Calculated properties

Na$_2$LaYF$_8$ in I$\bar{4}$m2 was studied in r2SCAN meta-GGA, where its field gradient Vzz (F) equals 2.00 ×10²¹ V/m² and its field gradient's asymmetry (F) equals 0.48.
Within r2SCAN+rVV10, Fr2LiLuCl6 in Fm-3m is found to have a highest NQR line (Cl) of 5.43 MHz.
Within r2SCAN meta-GGA, Ir$_4$Cu$_2$B$_3$ in Amm2 is found to have a states at the Fermi level of 0.28 per eV per atom.
Within r2SCAN meta-GGA, NbIr$_3$Ga$_2$ in P4/mmm is found to have a mean Bader basin volume (Nb) of 12.8 Å³, a mean Bader basin volume (Ir) of 18.3 Å³ and a mean Bader basin volume (Ga) of 9.6 Å³.
elpasolite Cs$_2$LiEuCl$_6$ was studied in r2SCAN+rVV10, where its band centre from the valence band top (filled shells, Cl 3p) equals -1.21 eV.
Within r2SCAN meta-GGA, PaCo$_2$Ir in P4/mmm is found to have a states at Fermi level with spin-orbit coupling of 0.54 per eV per atom.
TaMoNi$_6$ in Pmm2 was studied in r2SCAN meta-GGA, where its colour CIELAB (L*) equals 82, its colour CIELAB (a*) equals 1, its colour CIELAB (b*) equals -1 and its colour CIELAB (C*) equals 1.
ScTaNbO6 in P42nm was studied in r2SCAN meta-GGA, where its mean spins with what they induce (Nb) equals 1 μB.
Within r2SCAN meta-GGA, Mn$_3$Pt$_7$ in C2/m is found to have a volume of 14.9 Å³/atom.
Ti3Cu2Al in P4/mmm was studied in r2SCAN meta-GGA, where its shear modulus equals 64.9 GPa, its Young's modulus equals 167 GPa, its Poisson ratio equals 0.28, its density equals 5.54 g/cm³, its hydrostatic bulk modulus equals 128 GPa and its universal anisotropy index equals 0.91.
Cs$_6$TlSb$_3$ in P2$_1$/m was studied in r2SCAN+rVV10, where its electrons per atom (filled shells, Cs 5p) equals 6.0, its band centre from the valence band top (filled shells, Cs 5p) equals -9.78 eV, its electrons per atom (filled shells, Tl 6s) equals 1.4, its band centre from the valence band top (filled shells, Tl 6s) equals -6.36 eV, its electrons per atom (filled shells, Tl 6p) equals 2.0 and its electrons per atom (filled shells, Sb 5s) equals 1.7.
Nb$_3$SeICl$_6$ in P3m1 was studied in r2SCAN+rVV10, where its nearest neighbours (Nb–Cl) equals 2.41 Å, its nearest neighbours (Nb–Se) equals 2.53 Å and its nearest neighbours (Nb–I) equals 2.96 Å.
LaPd$_2$BiSb in P4/nmm was studied in r2SCAN meta-GGA, where its volume equals 23.9 Å³/atom.
Within r2SCAN meta-GGA, Ba5SrIn3 in P63/mcm is found to have an absorption of a small sphere in water (400 to 700 nm) of 25 μm²/μm³ and an absorption of a small sphere in water (700 to 1350 nm) of 7.2 μm²/μm³.
Within r2SCAN meta-GGA, Sc$_{11}$Rh$_4$Ga$_9$ in Cmmm is found to have a nearest neighbours (Sc–Rh) of 2.57 Å, a nearest neighbours (Rh–Ga) of 2.72 Å and a nearest neighbours (Sc–Ga) of 2.89 Å.
PaPd6Cu intermetallic in #123 was studied in r2SCAN meta-GGA, where its electrons per atom (filled shells, Pa 6d) equals 3.1, its band centre from the Fermi level (filled shells, Pa 6d) equals -3.73 eV, its electrons per atom (filled shells, Pa 5f) equals 1.6, its band centre from the Fermi level (filled shells, Pa 5f) equals -2.64 eV, its electrons per atom (filled shells, Pd 4d) equals 9.2 and its band centre from the Fermi level (filled shells, Pd 4d) equals -3.10 eV.